Crystal; Space group; System; Functional; Remark; Result
Hf2Sn; P63/mmc, no. 194; -; LDA; -; "average DOS within approximately ±0.2 eV of the Fermi level 0.451 states/eV per atom; isotropic shear modulus μ (Hill approximation) 60.77 GPa; polycrystalline Young's modulus (Hill) 158.1 GPa; C11 226.8 GPa; C12 115.1 GPa; C13 59.31 GPa"
HfTi5Sn2O; Cm, no. 8; on the lattice of Ti5CrSn2O; r²SCAN; -; average DOS within approximately ±0.2 eV of the Fermi level 0.737 states/eV per atom
Ni2InBi; P4mm, no. 99; -; PBEsol; -; "average DOS within approximately ±0.2 eV of the Fermi level 0.449 states/eV per atom; average Fermi velocity 5.109 10⁵ m/s"
ScInSeTe2; R-3m, no. 166; -; HSE06+D3(BJ); -; average DOS within approximately ±0.2 eV of the Fermi level 0.108 states/eV per atom
Sc4PtNi2Al; R-3m, no. 166; -1% biaxial strain in the (0001) plane; PBEsol; -; "average DOS within approximately ±0.2 eV of the Fermi level 0.697 states/eV per atom; strain energy 2.057 meV atom⁻¹; average in-plane stress (tensile positive) -1.969 GPa"
Co3Ni; I4/mmm, no. 139; -; PBEsol; -; "average DOS within approximately ±0.2 eV of the Fermi level 1.026 states/eV per atom; spin polarization around the Fermi energy -70.75 %; largest atomic spin magnetic moment 1.644 μ_B"
La3In4Ge2; C2/m; -3% biaxial strain in the (001) plane; HSE06; -; "average DOS within approximately ±0.2 eV of the Fermi level 0.292 states/eV per atom; strain energy 27.80 meV atom⁻¹; average in-plane stress (tensile positive) -5.785 GPa"
LaCo2As2; I4/mmm, no. 139; -; PBEsol; -; "average DOS within approximately ±0.2 eV of the Fermi level 0.546 states/eV per atom; spin polarization around the Fermi energy -2.42 %; largest atomic spin magnetic moment 0.786 μ_B; orbital magnetic moment μL of the most magnetic species 0.056 μ_B"
ScHfN; P-6m2, no. 187; at 10 GPa; r²SCAN; -; average DOS within approximately ±0.2 eV of the Fermi level 0.329 states/eV per atom
Pd3Si; Pm-3m, no. 221; on the lattice of Ni3Si; r²SCAN; -; "average DOS within approximately ±0.2 eV of the Fermi level 0.227 states/eV per atom; average Fermi velocity 3.354 10⁵ m/s; isotropic shear modulus μ (Hill approximation) 229.2 GPa; polycrystalline Young's modulus (Hill) 625.9 GPa; C11 958.7 GPa; C12 684.5 GPa"
PtAgCuAl; Pmmm; -1.6% biaxial strain in the (001) plane; SCAN; -; "average DOS within approximately ±0.2 eV of the Fermi level 0.327 states/eV per atom; average Fermi velocity 7.978 10⁵ m/s"
Zr2VCr2N5; R3m; -; r²SCAN; -; "average DOS within approximately ±0.2 eV of the Fermi level 0.367 states/eV per atom; spin polarization around the Fermi energy 22.51 %; largest atomic spin magnetic moment 2.636 μ_B"
C11b niobium disilicide; -; +4.5% shear strain between [100] and [001]; PBEsol; -; "average DOS within approximately ±0.2 eV of the Fermi level 0.319 states/eV per atom; average Fermi velocity 6.663 10⁵ m/s; strain energy 16.68 meV atom⁻¹; τ_shear 8.355 GPa"
YC (yttrium monocarbide); P63/mmc, no. 194; -; SOGGA11; -; "average DOS within approximately ±0.2 eV of the Fermi level 1.053 states/eV per atom; average Fermi velocity 2.852 10⁵ m/s; energy per atom referenced to the Cmcm structure 274.7 meV atom⁻¹"
TiNbNiSi3; Amm2, no. 38; -; LDA; -; average DOS within approximately ±0.2 eV of the Fermi level 0.629 states/eV per atom
Y6CoBiSb; P-6, no. 174; -; PBEsol; doubtful: the average over energy may be far from the value at the Fermi level itself, and can even change the other way; average DOS within approximately ±0.2 eV of the Fermi level 1.296 states/eV per atom
La2In2Ge2O; I4/mmm, no. 139; on the lattice of La2Y2Ge2O; PBEsol+SOC; -; average DOS within approximately ±0.2 eV of the Fermi level 0.506 states/eV per atom
AlB2-type yttrium disilicide; -; -; LDA; -; "average DOS within approximately ±0.2 eV of the Fermi level 0.575 states/eV per atom; average Fermi velocity 7.083 10⁵ m/s"
YPt2B2C (yttrium platinum borocarbide); I4/mmm, no. 139; -; PBEsol; -; "average DOS within approximately ±0.2 eV of the Fermi level 0.359 states/eV per atom; isotropic shear modulus μ (Hill approximation) 89.05 GPa; polycrystalline Young's modulus (Hill) 235.7 GPa; C11 326.9 GPa; C12 193.8 GPa; C13 142.7 GPa"
Fe4PtPd; F-43m, no. 216; +1% uniaxial strain along [001]; BEEF-vdW; -; "average DOS within approximately ±0.2 eV of the Fermi level 0.704 states/eV per atom; spin polarization around the Fermi energy -4.77 %; largest atomic spin magnetic moment 2.361 μ_B"
Cd3PtAu2; P4/mmm; -; PBEsol; -; "average DOS within approximately ±0.2 eV of the Fermi level 0.316 states/eV per atom; C11 129.9 GPa; C12 131.9 GPa; C13 129.2 GPa; C33 148.1 GPa; C44 46.99 GPa"
MgMn4S3Se2; R3m; -; PBEsol; not the ground state; "average DOS within approximately ±0.2 eV of the Fermi level 0.376 states/eV per atom; spin polarization around the Fermi energy -55.45 %; isotropic shear modulus μ (Hill approximation) 14.08 GPa; polycrystalline Young's modulus (Hill) 38.37 GPa; C11 70.00 GPa; C12 37.09 GPa"
BaTaO2; C2/m; -; r²SCAN; -; "average DOS within approximately ±0.2 eV of the Fermi level 0.815 states/eV per atom; average Fermi velocity 2.861 10⁵ m/s"
YCoF6; R-3; on the lattice of InCoF6; r²SCAN; doubtful: the average over energy may be far from the value at the Fermi level itself, and can even change the other way; average DOS within approximately ±0.2 eV of the Fermi level 0.672 states/eV per atom
Cr2ZrTi2CP4; Imm2, no. 44; -; PBEsol; -; "average DOS within approximately ±0.2 eV of the Fermi level 0.621 states/eV per atom; spin polarization around the Fermi energy -5.50 %; largest atomic spin magnetic moment 1.507 μ_B"
Ce2AgAuSi2; P3m1, no. 156; -3% uniaxial strain along [1-100]; mBEEF; doubtful: the cells may be in different spin or electronic states, so their differences needn't come from the stated change; "average DOS within approximately ±0.2 eV of the Fermi level 0.930 states/eV per atom; spin polarization around the Fermi energy 84.68 %; largest atomic spin magnetic moment 0.947 μ_B"
CoVO4; Cmmm, no. 65; -1% biaxial strain in the (100) plane; PBEsol; -; "average DOS within approximately ±0.2 eV of the Fermi level 0.492 states/eV per atom; strain energy 3.906 meV atom⁻¹; average in-plane stress (tensile positive) -6.723 GPa"
Al2Cr2C3; C2/m, no. 12; -; PBEsol; -; average DOS within approximately ±0.2 eV of the Fermi level 0.487 states/eV per atom
VCrFe4; F-43m, no. 216; -; optB88-vdW; doubtful; "average DOS within approximately ±0.2 eV of the Fermi level 1.108 states/eV per atom; spin polarization around the Fermi energy 10.55 %; largest atomic spin magnetic moment 2.708 μ_B"
TaGaO2; R-3m, no. 166; -; r2SCAN+rVV10; -; "average DOS within approximately ±0.2 eV of the Fermi level 0.329 states/eV per atom; average Fermi velocity 6.939 10⁵ m/s"
SnGe; C2/m, no. 12; -; EV93; -; average DOS within approximately ±0.2 eV of the Fermi level 0.010 states/eV per atom
PdCo3; P63/mmc; spins 120° order; r²SCAN; -; "average DOS within approximately ±0.2 eV of the Fermi level 1.400 states/eV per atom; largest atomic spin magnetic moment 1.762 μ_B"